First-principles data

Within GGA-PBEsol, Ca2ZnO3 (Immm, No. 71) (+3.6% (001) biaxial strain, out-of-plane dimension fixed) is found to have an energy relative to the unstrained cell of 28.30 meV/atom and a mean in-plane stress, positive in tension of 9.399 GPa. PbGeO2 (P4/nmm, No. 129) was studied in LAK (remark: doubtful: it includes the strain energy of another functional's geometry), where its energy of formation equals -1.2 eV/atom. KCdSb (P4/nmm, No. 129) (uniaxial [110] strain of -1.5%) was studied in SevenNet-0+D3(BJ) (machine-learned potential), where its lowest optical phonon at the zone centre (negative if imaginary) equals 33.70 cm⁻¹. Within PBE0@PBE, HfSSe (P3m1, No. 156) (+1% (0001) biaxial strain, out-of-plane dimension fixed) is found to have a theoretical smallest direct gap of 3.254 eV.